Calculated properties

When C2H2N2S (Pnma) is calculated with r2SCAN+D3(BJ), the volume is 14 Å³/atom.
When ordered Zn0.5Mg0.5S0.25Se0.75 (No. 156) is calculated with r²SCAN, the volume is 24 Å³/atom.